Simulation summary

According to HSEsol, the (010) surface of HfTiO4 (P21/m) (7.7 Å film) has an ionization potential of 8.6 eV.